## amorphous phase of In-Ga-Zn-O with 2:1:3 cation stoichiometry, O atom (neighbours Ga at 1.86 Å (which has 4 O), Zn at 1.99 Å (4 O), Zn at 2.09 Å (4 O), In at 2.18 Å (6 O)), pristine, quenched model 7, 1 eV broadening, energies calibrated against the measured ZnO peak
LAK with a full core hole on r²SCAN geometries results
remark: not checked against measurements; a learned potential made the glass
peak cross-section of the O K-edge absorption (the only peak): 1.35 Mb

## wurtzite (B4) ZnO with a bare (10$\bar{1}$0) surface, surface O atom (bonded to Zn, and to Si of the adsorbate; 0.6 Å above the adsorbate-free surface's top heavy atom) beside the adsorbed product of the step SiCl3* → SiCl2* + Cl* (earlier: Si2Cl6 dissociates at its bond to SiCl3; SiCl3 = trichlorosilyl), coverage = 0.75/nm2
r²SCAN+rVV10 results
remark: the product may have lower forms
bond length O-Zn: 1.94 Å
bond length O-Si (to the adsorbate): 1.58 Å

## Hf$_{0.5}$Zr$_{0.5}$O$_2$:Sr (Pca2₁, 3.12% cation-site substitution, 1.56% of O sites vacant for charge balance), film constrained in plane to the (111) net of the polar phase, biaxially strained by +1%, own lowest-energy orientation, alloy modeled by one Zr$_{16}$Hf$_{15}$SrO$_{63}$ SQS
r²SCAN+rVV10 results
remark: not checked against measurements
energy relative to the polar Pca21 film: 0.0 meV per formula unit

## Ga$_7$AlAs$_8$ (space group F$\bar{4}$3m), Li$_{\mathrm{Al}}$, alloy with an ordered atomic arrangement
DD-RSH-CAM results
distance from the Li atom to its nearest neighbour, As (charge -1): 2.39 Å
displacement of the Li atom from the lattice site (charge -1): 0.08 Å

## zinc blende ZnSe, P$_{\mathrm{Se}}$, T$_d$ configuration in charge state -1
PBEsol at r²SCAN's lattice results
mean distance from P to 4 Zn neighbours (for the defect's P, 64-site cell, one k-point): 2.288 Å

## (100)-oriented orthorhombic Hf$_{0.5}$Zr$_{0.5}$O$_2$ on amorphous SiO$_2$, interstitial H (charge -1; 0.4 Å into the amorphous SiO2 from the interface; nearest its centre are H at 0.0 Å, Si at 1.6 Å and Zr at 2.1 Å) in a stack
PBEsol on HSE06 geometries results
remark: atoms' shifts narrowly missed their lab check; one small model of the interface; the alloy is an ordered stand-in
initial-state O 1s binding-energy shift caused by the defect (one atom 3.3 Å from the defect's centre, the lower in value of 2 sorts there): -0.77 eV

## α-cristobalite SiO$_2$(101) surface with 4.9 single silanol groups per nm², C atom (bonded to H, 2 C and Y; one of 12 alike) of intact adsorbed Y(EtCp)3, coverage = 0.61/nm2
PBEsol ΔSCF on r²SCAN+rVV10 geometries results
remark: not checked against measurements
core-level C 1s binding-energy shift (relative to C bonded to H, 2 C and Y in gaseous Y(EtCp)3, a mean over 12 such atoms): -0.44 eV

## an O vacancy in amorphous In-Ga-Mg oxide (In:Ga:Mg = 1:1:1)
DD-PBE0 results
remark: a learned potential made the glass; leaves out levels buried in the valence band
standard deviation over sites of the filled Kohn-Sham defect level (charge 0): 0.46 eV

## H-decorated V_O near the interface between the (001) face of monoclinic HfO$_2$ and amorphous SiO$_2$, z = 0.5 Å into m-HfO$_2$, with z = 0 at interface 2
DFT-HSE06 results
remark: one site in one model; shallow levels aren't counted; the passivant doesn't stay bonded at the defect; includes a wider rearrangement of the stack; its depth differs with its charge
stable charge with the Fermi level at the VBM of monoclinic HfO2: 3 e
stable charge with the Fermi level at the CBM of monoclinic HfO2: -1 e

## amorphous phase of In-Ga-Zn-O with 1:1:2 cation stoichiometry, O atom (neighbours Ga at 1.85 Å (which has 4 O), Zn at 1.92 Å (5 O), In at 2.04 Å (5 O); 3.28 Å from the defect) at an O vacancy (charge 0; the missing O was bonded to 1 In, 1 Ga and 2 Zn; nearest metals Ga at 1.6 Å, In at 1.6 Å, Zn at 2.7 Å, Zn at 2.9 Å and Ga at 3.1 Å), spectrum broadened by 1 eV, photon energies calibrated using the experimental ZnO peak
LAK with a full core hole on r²SCAN geometries results
remark: not checked against measurements; a learned potential made the glass
peak cross-section of the O K-edge absorption (1st of 4 peaks): 0.76 Mb
peak cross-section of the O K-edge absorption (2nd of 4 peaks): 0.85 Mb
peak cross-section of the O K-edge absorption (3rd of 4 peaks): 0.58 Mb
peak cross-section of the O K-edge absorption (4th of 4 peaks): 0.42 Mb

## fluorinated α-Al$_2$O$_3$(1$\bar{1}$02), F(terminal) 8.2 nm⁻² and F(bridging) 8.2 nm⁻², Cl atom (in Cl3Hf; bonded to Hf; one of 3 alike) of reacted HfCl4 (split into Cl3Hf (on F) and Cl (on Al)), coverage = 0.82/nm2
PBEsol ΔSCF on r²SCAN+rVV10 geometries results
remark: its lab check passed, but had no case like this; the surface is metastable, as it has a lower form; other products may be lower
core-level Cl 2p3/2 binding energy (from the vacuum level of the adsorbate-free surface, calibrated to one measured line): 207.37 eV

## the reaction Rh(C2H4)2(Cp)* + O* → Rh(cyclo[CCHCHCHCH])(C2H4)2* + OH* on Rh(100)
r²SCAN+rVV10//rev-vdW-DF2 results
remark: the same calculation in rev-vdW-DF2 missed its lab check; an adsorbate's ring lies on the surface, and has nearly left its metal
activation barrier from the separately adsorbed reactants: 1.18 eV

## 3C-SiC, V$_{\mathrm{Si}}$–H$_{\mathrm{i}}$, 3C polytype, charge -1, C3v symmetry, local vibrational mode: the highest of 2, mainly a stretch of C-H
PBEsol at r²SCAN's lattice results
harmonic wavenumber: 2883 cm-1

## gaseous iodoethane (EtI), C atom (bonded to 2 H, C and I), isolated molecule
all-electron r²SCAN ΔSCF on r²SCAN+rVV10 geometries results
core-level C 1s binding-energy shift (relative to C bonded to 4 H in gaseous CH4): 0.79 eV

## Ba/W co-substituted Pca2₁ ZrO$_2$ (Ba on 3.12% of cation sites, W on 3.12% of cation sites), 0 GPa, one Zr$_{30}$BaWO$_{64}$ quasirandom supercell, spatially uniform +P to −P switching, tetragonal pathway
r²SCAN+rVV10 results
remark: this method missed its lab check; real films switch at far lower fields
intrinsic coercive field from the path's steepest slope (forward): 7.1 MV/cm
intrinsic coercive field from the path's steepest slope (backward): 7.5 MV/cm

## GaN(10-10), with one NH2 on each top Ga and one H on each top N, C atom (in C5H7O2, which has no bond to the surface; bonded to O and 2 C; one of 2 alike) of reacted acetylacetone (enol) (split into C5H7O2 (with no bond to the surface) and H (on N)), coverage 1.01 per nm²
r²SCAN ΔSCF on r²SCAN+rVV10 geometries results
remark: not checked against measurements; other products may be lower
core-level C 1s binding-energy shift (relative to C bonded to O and 2 C in gaseous Hacac, C-O 1.25 Å, C-C 1.43 to 1.50 Å): -2.07 eV
initial-state part of the C 1s shift (relative to C bonded to O and 2 C in gaseous Hacac, C-O 1.25 Å, C-C 1.43 to 1.50 Å): -0.75 eV
final-state (screening) part of the C 1s shift (relative to C bonded to O and 2 C in gaseous Hacac, C-O 1.25 Å, C-C 1.43 to 1.50 Å): -1.32 eV

## reaction Sc(cyclo[C(CH2)CHCHCHCH])(MeCp)2* → Sc(MeCp)2* + cyclo[C(CH2)CHCHCHCH]* on Sc/Si-terminated ScSi(010) (axes c < a < b)
optB88-vdW//rev-vdW-DF2 results
remark: this method puts whole depositions too far uphill; an adsorbate's ring lies on the surface, and has nearly left its metal
reaction energy (each species adsorbed separately): -0.31 eV

## HfZrO4 (space group Pc), C on O's site next to W on Hf's site, polar orthorhombic phase, Hf and Zr in alternate (001) planes, charge -2, at a 4-fold site of O, C1 symmetry, atom: the defect's C, with 1 W, 2 Zr, 1 Hf and 4 O as neighbours
DFT-r2SCAN results
on-site force constant (stiffest axis, with all other atoms held): 35.5 eV/Å²
on-site force constant (middle axis, with all other atoms held): 17.4 eV/Å²
on-site force constant (softest axis, with all other atoms held): 14.2 eV/Å²

## gas-phase abstraction from Ga(C$_2$H$_5$)$_3$ by atomic oxygen to form Ga(C$_2$H$_4$)(C$_2$H$_5$)$_2$ and OH
PW6B95-D3(BJ)//ωB97X-D3(BJ) results
reaction enthalpy at 298 K: -64.0 kJ/mol

## amorphous oxide of Ga and Zn in the atomic ratio 1:5, O atom (neighbours Ga at 1.85 Å (which has 5 O), Zn at 1.89 Å (4 O), Zn at 1.97 Å (4 O), Zn at 2.14 Å (4 O)), pristine, quenched model 6, 1 eV broadening, energies calibrated against the measured ZnO peak
r²SCAN with a full core hole results
remark: such values missed their lab check; a learned potential made the glass
onset of the O K-edge absorption (where the cross-section reaches 0.25 Mb): 532.67 eV
centroid of the O K-edge absorption (over 528 to 548 eV): 538.86 eV
peak energy of the O K-edge absorption (1st of 2 peaks): 535.6 eV
peak energy of the O K-edge absorption (2nd of 2 peaks): 540.5 eV

## cyclo[CH2CH2CH2CHCH2CH2CHCH] adsorbed on Al/Cu-terminated θ-CuAl2(101)
rev-vdW-DF2 results
shortest bond from adsorbate C to surface Al: 2.03 Å
longest C-C bond length within the adsorbate: 1.55 Å

## glassy GeSe$_2$, one HF molecule, one amorphous cell, at the diffusion path's bottleneck, nearest atom 2.61 Å from its center in the gas-free matrix, minimum penetrant–matrix distance H–Se 2.14 Å
r²SCAN on r²SCAN+rVV10 geometries results
remark: not checked against measurements; a learned potential made the glass
barrier to permeation (highest point of the easiest path through the glass, relative to the free gas): 0.10 eV
barrier to diffusion (highest point of the easiest path through the glass, relative to the lowest site): 0.41 eV

## monoclinic HfO2 (space group P21/c), In on Hf's site next to interstitial H, net spin 1 μB at charge +1 and 0 μB at charge 0
HISS results
remark: such values missed their lab check
effective phonon energy (charge +1, along the +1/0 configuration coordinate): 28 meV
relaxation energy (charge 0, from the geometry of charge +1): 1.64 eV
Huang Rhys factor (charge 0, from the geometry of charge +1): 47
effective phonon energy (charge 0, along the +1/0 configuration coordinate): 31 meV
emission width at 0 K (electron capture at charge +1): 0.61 eV

## NiAl (space group Pm-3m), kink in the step along [1-11] on the (110) surface, unreconstructed, from the vicinal (10 7 -2) surface with kinks 11.6 Å apart and terraces 8.5 Å wide, the sort of kink that has 0.5 fewer Al atoms than the crystal and its terraces would have, mean over the Al atoms with 10 neighbours within 2.98 Å
DFT-PBEsol results
outward displacement from the bulk site (normal to the vicinal surface): 0.08 Å
mean change in its bond lengths from the bulk: 0.7 %

## Si(100)-2×1 surface with one OH and one H per dimer and all OH groups aligned on one side of the row, reaction O-H* + O-SiH3* → (O)2SiH2* + H2 (later ligand exchange; following O-H* + SiH3(NiPr2) → O-SiH3* + HNiPr2; the grafted Si is bonded to one O of the surface), periodic cell with a 1.18 nm² cross section
r²SCAN+rVV10 results
zero-point correction to the activation barrier: -0.08 eV

## a Si dangling bond (backed by two Si and one O) near the interface of HfO2/SiO2 on Si(001) (model 2), 0.5 Å into the Si from interface 1, the upper (001) face of Si against SiO2, total charge 0, reaction: Si• + HF → Si-F + H
DFT-HSE06 results
remark: one path at one site in one model; the released atom ends up bonded, not free; an end point may not be fully relaxed; not checked against measurements
energy of the transition state relative to the neutral dangling bond alone and HF in the gas: 0.79 eV
energy of the final state relative to the neutral dangling bond alone and HF in the gas: -2.18 eV

## initially clean Cu(111) with 6.1 Br atoms added per nm², recoil ejection of CuBr from the surface, kick along the outward normal to the group CuBr as a whole with ligands that it shared with its neighbours, which has 9 Cu-Cu and 2 Br-Cu bonds to the surface and whose Cu lies 2.03 Å below the highest atom, 0.66 nm² cell at 0 K
r²SCAN molecular dynamics results
remark: this method missed its lab check on differences between elements' cohesive energies; it passes close to another atom; the threshold for a recoil of one of its atoms alone could be quite different
threshold recoil energy: 6.07 eV
ratio of the threshold recoil energy to the frozen-atom removal energy: 1.28

## aqueous-phase [Cu(C$_2$H$_6$O$_2$)(H$_2$O)$_2$]+, distorted T-shaped, singlet, ligand bound by 1 alcohol OH, protonated at alcohol O and coordinated alcohol O; ligand, in any protonation state: ethylene glycol
ωB97M-V/SMD//B3LYP-D4 with no outer waters results
Wiberg bond order from Cu to the ligand's alcohol OH: 0.07
lowest Wiberg bond order from Cu to water: 0.18
highest Wiberg bond order from Cu to water: 0.19

## gaseous SMe, name: methanethiyl radical
binary-encounter-Bethe (BEB) theory on G0W0 levels//ωB97X-D3(BJ) results
remark: not checked against measurements
electron energy at the peak of the ionization cross section: 65 eV

## amorphous phase of In-Ga-Zn-O with 10:1:1 cation stoichiometry, In atom (bonded to 6 O; to 5 O without the defect; 3.76 Å from the defect) at an O vacancy (charge +2; the missing O was bonded to 2 In and 2 Zn; nearest metals Zn at 2.2 Å, In at 2.3 Å, In at 2.5 Å, Zn at 2.5 Å and In at 3.4 Å)
DFT-r2SCAN results
remark: not checked against measurements; a learned potential made the glass; without the cell's charged background, about 0.2 eV higher per unit of positive charge; with the core hole its sign may differ
initial-state In 1s binding-energy shift (relative to its element's mean in the defect-free film): 0.36 eV
initial-state In 1s binding-energy shift (relative to the same atom without the defect): -0.03 eV

## amorphous phase of In-Ga-Zn-O with 1:3:6 cation stoichiometry, H atom (neighbours Zn at 1.62 Å (which has 3 O), In at 1.94 Å (5 O); nearest O at 2.62 and 2.68 Å) at an O vacancy holding one H (charge -1; as H on metal; the missing O was bonded to 3 In and 1 Zn; nearest metals In at 2.1 Å, Zn at 2.3 Å, In at 2.4 Å, In at 2.4 Å and In at 3.1 Å)
DFT-r2SCAN results
remark: such values missed their lab check, which had only other elements; a learned potential made the glass; it may ionize in a larger cell; metals trap two of the electrons, and in HSE06 such forms are almost never as stable as charge +1
quadrupole coupling C_Q of ²H: 0.062 MHz
field-gradient asymmetry η: 0.32

## bare AlN(10$\bar{1}$0) surface, ordered monolayer of the phosphonic acid C4H11O3P (R-PO(OH)2 → RPO3H* + H*, R = butyl, H* on a surface anion), molecules packed at 2.59 per nm², 2 to a cell
BEEF-vdW on rev-vdW-DF2 geometries results
remark: not checked against measurements; protons moved, so the layer isn't quite the equation's product
reaction energy per molecule (from the uncoated surface and the gas, negative if favourable): -6.32 eV